- ZrHfSn (#129): r2SCAN room-temperature resistivity 42.9 micro-ohm cm
- La3SnC (I4mm): PBEsol room-temperature resistivity 119.2 micro-ohm cm
- B19 VPt: r2SCAN room-temperature resistivity 27.4 micro-ohm cm
- TiTa3Si2 (Fmm2): r2SCAN room-temperature resistivity 34.7 micro-ohm cm